First-principles data

Sc2AlY3N6 (P2/m)
functional: DFT-LDA
formation enthalpy: -2.01 eV per atom

NaBiRu2O6 (P4mm, No. 99)
functional: GGA-PBE
remark: doubtful
maximum site-projected spin moment: 0.162 μB

PdNi (Fd-3m, No. 227)
functional: GGA-PBE
magnetization M: 0.53 Bohr magnetons per atom

TiHfCN (R3m)
functional: MACE-MPA-0 (machine-learned potential)
cell volume per atom: 11.0 A^3/atom